First-principles data

| Compound | Symmetry | System | Theory | Remark | Density of states within about 0.4 eV of the Fermi energy [states/eV per atom] |
|---|---|---|---|---|---|
| tetragonal Pd2AgZn | P4/mmm, No. 123 | gallium-for-zinc substitution, 25% Ga-doped | DFT (r2SCAN) | - | 0.250 |
| orthorhombic LuPd2Si | Pnma, No. 62 | antimony-for-silicon substitution, on 1 of 8 sublattice sites | hybrid DFT (HSE06) | - | 0.285 |
| orthorhombic ordered In0.5Ga0.5 | Cmmm, No. 65 | - | HISS | - | 0.374 |
| tetragonal Y2Au2In | P4/mbm, No. 127 | neutral yttrium self-interstitial, calculated in a cell of 30 atoms | r2SCAN+SOC | - | 0.505 |
| orthorhombic La2Rh5B4 | Fmmm, No. 69 | - | LAK | - | 0.314 |
| monoclinic Ag2SnBiTe4 | P2/m, No. 10 | tungsten-for-bismuth substitution, on 1 of 4 sublattice sites | r2SCAN+SOC | doubtful: a missing or small moment may come from starting with too little spin, or none | 0.327 |
| orthorhombic IrCoRhAl4 | Amm2, No. 38 | - | DFT (PBEsol) | - | 0.421 |
| rhombohedral Au2Sn3 | R-3c, No. 167 | - | optB88-vdW | - | 0.447 |